Crystal; Case; Theory; Remark; Decadic logarithm of the Eyring–Polanyi rate per bond in s⁻¹ at 80 °C with etchant at 1 mol dm⁻³
aqueous oxidation of the Si-As bond of SiF3-AsH2 (a cluster model of arsenic-doped silicon) by H2O2; multistep oxidation in 1 M etchant with 3 extra explicit solvent waters; r2SCAN-D4/SMD//B3LYP-D4; "this method missed its lab check; the change with temperature is unreliable"; 6.9